Computed values

KNa₃Au₂Bi₂ in Pm, monoclinic | r²SCAN shifted to the HSE06 gap + spin-orbit coupling | refractive index n (λ → ∞) 4.00 | optical permittivity ε_opt 16.0 | RI at 589 nm 3.36 | long-wavelength birefringence 1.972 | 589 nm birefringence 0.854 | lowest photon energy with direct absorption coefficient α_dir ≥ 1 μm⁻¹ 0.72 eV